Q: What does PBE give for the scandium indium aluminum nitride Sc2In3AlN6 (Cm) (biaxial ε∥ = -1.2%, (001) plane)?
A: The electron effective mass is 0.17 m₀.

Task: estimate the PBEsol result for the magnesium zinc oxide Mg4Zn3O7 (Cm) (uniaxial strain ε = +1.5% along [001]).
Answer: electron effective mass 0.28 m₀

Task: estimate the AM05 result for ordered Mg0.2Zn0.8S0.6Se0.4 (R3m).
Answer: electron effective mass 0.15 m₀

Q: What does PBEsol+U give for NaY2FeO6 (R-3) (+3% uniaxial strain along [0001], other dimensions held) (remark: doubtful)?
A: The electron effective mass is 2.18 m₀.

Q: What does rev-vdW-DF2 give for AlB4N4P (Cm)?
A: The electron effective mass is 0.49 m₀.

Task: estimate the LDA result for the yttrium gallium vanadium oxide Y2GaVO7 (Cm) (uniaxial strain ε = -2.25% along [010]) (remark: doubtful).
Answer: electron effective mass 3.58 m₀

Q: What does LDA give for the yttrium titanium niobium oxide YTi2NbO8 (I-4) (remark: doubtful)?
A: The electron effective mass is 1.56 m₀.

Q: What does r2SCAN+rVV10 give for SnHfO3 (R-3)?
A: The electron effective mass is 0.98 m₀.